Simulation summary

* clean (110) surface of NiAl, surface Ni atom (bonded to 6 Al and 4 Ni, and to B of the adsorbate; 0.2 Å below the adsorbate-free surface's top heavy atom) beside intact adsorbed BH3, coverage 1.08 per nm²: r2SCAN on r2SCAN+rVV10 geometries Bader charge of Ni (ground state) -1.50 e, Bader charge of Ni (with the core hole, counting its charge) -0.75 e
* bare NiSi(010), in the setting Pnma, whose b is the shortest axis, surface Ni atom (bonded to 5 Si, and to Ga of the adsorbate; 0.1 Å above the adsorbate-free surface's top heavy atom) beside reacted GaMe3 (split into CH3Ga (on Ni and Si) and 2 × CH3 (on Si)), coverage 0.89 per nm²: r2SCAN on r2SCAN+rVV10 geometries (remark: the thin slab distorts; the surface is metastable, as it has a lower form; other products may be lower) Bader charge of Ni (ground state) -0.48 e, Bader charge of Ni (with the core hole, counting its charge) -0.08 e